Computed values

PBEsol predicts that vanadium on the silver site in orthorhombic AgCNS (No. 58) (1 out of 8) has a substitution energy E_sub of 0.54 eV. LDA gives Hg substituting for Zn (site 3 of 6) in Zn6SeTe5 (Cm) (1 in 18) (remark: doubtful: it includes the strain energy of another functional's geometry) a substitution energy E_sub of 0.69 eV. HSE06 predicts that orthorhombic ordered Cd0.8Zn0.2S (010) (No. 44) (t_film = 10.2 Å) has a specific surface energy of 0.41 J m⁻². vdW-DF3-opt2 predicts that Al4PN3 (Pm-3m) has a CBM effective mass of 0.25 m0. LDA gives tetragonal BaSrYTaO6 (No. 82) a calculated band gap of 3.69 eV. r²SCAN predicts that orthorhombic Ba3O (110) (No. 67) (t_film = 12.0 Å) has an E_vac − E_F of 2.11 eV. r²SCAN predicts that rhombohedral BaGa (No. 166) has a lattice constant a of 4.452 angstrom and a lattice constant c of 27.57 angstrom. HSE06 gives hexagonal Y2PTe (11-20) (No. 194) (t_film = 10.1 Å) an electronic DOS in a window of about ±0.2 eV centered on the Fermi energy of 0.233 states/eV per atom. N12 predicts that silver on the copper site (AgCu) (site 2 of 3) in tetragonal MnPd4Cu3 (No. 123) (1 out of 12) (remark: not the ground state) has an electronic DOS in a window of about ±0.4 eV centered on the Fermi energy of 0.392 states/eV per atom, a spin polarization near E_F of 2.75 %, a total spin magnetic moment of the cell of 18.29 μB and a largest single-site spin moment (m_max) of 3.833 μB. PBEsol predicts that a slab model of the (001) surface of ZrTi3Nb3 (around 15 Å in thickness, indices relative to the ordered structure's axes) has an electronic DOS in a window of about ±0.2 eV centered on the Fermi energy of 1.517 states/eV per atom. PBEsol gives L12 PtNi3 (311) (t_film = 5.4 Å) an average nearest-neighbour interatomic distance of 2.436 angstrom, a geometric slab thickness excluding atomic radii of 4.183 angstrom and a minimum nearest-neighbour distance of 2.400 angstrom. r²SCAN+SOC gives zirconium on the lanthanum site (ZrLa) (site 1 of 2) in hexagonal lanthanum aluminum germanide (No. 194) (1 out of 12) a substitution energy E_sub of 1.74 eV. r²SCAN predicts that a neutral vacancy on the barium sublattice (VBa) in orthorhombic BaPtZn4 (No. 51) (24-site supercell, all Δμ = 0 relative to the elemental phases) has a formation energy of 2.82 eV. LDA predicts that tetragonal Au2Al (001) (No. 141) (t_film = 22.8 Å) has an E_vac − E_F of 4.57 eV. mBEEF predicts that neutral lithium at an interstitial site (Li_i) in rhombohedral Zn7Se5Te2 (No. 160) (42-site supercell, all Δμ = 0 relative to the elemental phases) (remark: doubtful: it includes the strain energy of another functional's geometry) has a formation energy of 0.72 eV. PBEsol predicts that tetragonal W2CoPt (100) (No. 139) (t_film = 5.6 Å) has a calculated band gap of 0.00 eV. PBEsol gives a neutral O interstitial in Hf2Se3Te (P2/m) (24-atom cell, from the pure elements) (remark: doubtful: it includes the strain energy of another functional's geometry) a formation energy of -2.44 eV. PBEsol gives monoclinic Ta2Co3Cu3 (No. 8) a lowest zone-centre optic mode frequency (negative when imaginary) of 101.4 cm-1. HSE06 predicts that a neutral tellurium interstitial (Te_i) in trigonal Cd4Hg2Se3Te3 (No. 156) (36-site supercell, all Δμ = 0 relative to the elemental phases) (remark: doubtful: it includes the strain energy of another functional's geometry) has a formation energy of 1.93 eV. PET-MAD-S 1.6 (machine-learned potential) gives Pt7Ag2 (P-31m) a volume of 15.8 Å³/atom. PBEsol gives rhombohedral LaRuCo2 (11-20) (No. 160) (t_film = 6.2 Å) a specific surface energy of 1.87 J m⁻². r²SCAN predicts that a neutral Au vacancy (3-fold site) in Sr2Au6Ge3 (P31m) (33-atom cell) has an electronic DOS in a window of about ±0.4 eV centered on the Fermi energy of 0.388 states/eV per atom. r²SCAN predicts that tetragonal CuSn4 (100) (No. 125) (t_film = 6.3 Å) (remark: doubtful) has an E_vac − E_F of 4.18 eV. PBEsol predicts that monoclinic Au6Ag2In (001) (No. 12) (t_film = 8.2 Å) (remark: doubtful) has an E_vac − E_F of 5.04 eV. BEEF-vdW predicts that rhombohedral Mn2AuC (11-20) (No. 166) (t_film = 8.6 Å) (remark: doubtful: it includes the strain energy of another functional's geometry) has a specific surface energy of 1.79 J m⁻². r²SCAN predicts that tetragonal CsTl3Cd2Ti2O8 (No. 81) has a photon energy at which the absorption coefficient reaches 10 μm⁻¹ of 3.163 eV, a R(589 nm) of 15.91 %, a real part of the complex refractive index at 589 nm of 2.327, a k (589 nm) of 0.000, a real part of the complex refractive index at 193 nm of 2.136 and a k (193 nm) of 1.226. r²SCAN predicts that orthorhombic CrRh5 (No. 65) has a lattice constant a of 3.784 angstrom, a lattice parameter b of 11.39 angstrom, a lattice constant c of 3.788 angstrom, a mass per unit volume of 11.52 g/cm³, an average nearest-neighbour interatomic distance of 2.663 angstrom and a minimum nearest-neighbour distance of 2.657 angstrom. r²SCAN gives a 2D form of orthorhombic TaWSe4 (No. 51) (layer number N = 1) (remark: doubtful: it includes the strain energy of another functional's geometry) a heat of formation of -0.74 eV atom⁻¹. HSE06 gives trigonal germanium diselenide (No. 152) a volume of 27.5 Å³/atom. OFR2 gives monoclinic ZnGePAs (010) (No. 9) (t_film = 15.7 Å) a conduction band minimum below the vacuum level of 4.45 eV. HSE06 predicts that tetragonal Pt4Cu (No. 87) has an electronic DOS in a window of about ±0.4 eV centered on the Fermi energy of 0.647 states/eV per atom. r²SCAN-L predicts that tetragonal ZrVMoGa4 (No. 119) has a heat of formation of -0.35 eV atom⁻¹.